Simulation summary

compound & space group & system & functional & remark & result \\
\hline
ordered Ge$_{1.5}$Si$_{1.5}$N$_4$ & C2 & neutral Si-site vacancy (site 1 of 2), 28-atom simulation cell, with respect to the elemental phases & WC & doubtful: it includes the strain energy of another functional's geometry & energy of formation 10.33 eV \\
NaBiSSe & R3m & (11-20) surface, 6.1 Å thick film & GGA-PBEsol & - & E$_{surf}$ 0.64 J/m^2 \\
PdTeSe & C2/m & (010) surface, 4.0 Å thick film & RPBE & - & electronic density of states near the Fermi level (within about 0.2 eV) 0.618 states/eV per atom \\
ZrGeO$_4$ & I-4m2 & (100) surface, 5.8 Å thick film & GGA-PBE & - & average nearest-neighbour interatomic distance 1.880 Å; z$_{max}$ − z$_{min}$ of the slab's atomic positions 4.709 Å; smallest interatomic separation 1.771 Å \\